Simulation summary

We ran PET-MAD (a learned potential) on a Σ11(113) GB in Rh with interstitial S at site 1 and found that its E_seg per defect is -0.757 eV, its GB energy is -0.582 J m-2 and its grain boundary excess volume is 1.08 Å.
We ran r2SCAN on a Σ5(310) grain boundary in Mo with O in hole 1 and C in hole 2 and S for its tight atom and found that its E_seg per defect is -1.43 eV, its grain boundary excess volume is 1.56 Å and its specific grain boundary resistance is 1.569 fΩ m².
We ran PET-MAD (a learned potential) on a Σ17(530) grain boundary in Cu with S in hole 1 and its roomy atom taken out and its tight atom taken out and found that its E_seg per defect is -0.903 eV and its grain boundary excess volume is 0.746 Å.
We ran PET-MAD (a learned potential, grain ang: 16, relaxed ang: 12) on a Σ5(210) grain boundary in Rh with F in hole 1 and found that its E_seg per defect is -1.39 eV and its grain boundary excess volume is 0.767 Å.
We ran PET-MAD (a learned potential, grain ang: 15, relaxed ang: 11) on a Σ5(310) tungsten grain boundary (2-fold cell) with chlorine segregated to interstitial site 1 and sulfur to the spacious substitutional site and found that its E_seg per defect is -2.38 eV and its grain boundary excess volume is 1.16 Å.
We ran PET-MAD (a learned potential) on the Mo Σ3(112) GB with interstitial O (site 1) and substitutional S (large-volume site) in a 2× supercell and found that its E_seg per defect is -1.51 eV, its GB energy is -1.40 J m-2 and its grain boundary excess volume is 0.852 Å.
We ran PET-MAD (a learned potential) on a Σ11(113) grain boundary in Cu with C in hole 1 and C for its tight atom, in a 4-fold cell and found that its E_seg per defect is 0.0891 eV, its GB energy is 0.411 J m-2 and its grain boundary excess volume is 0.509 Å.
We ran r2SCAN on the Mo Σ5(310) grain boundary with substitutional S at the loose site in a 2-fold supercell and found that its E_seg per defect is -1.85 eV, its GB energy is 0.891 J m-2, its grain boundary excess volume is 0.673 Å and its specific grain boundary resistance is 0.9738 fΩ m².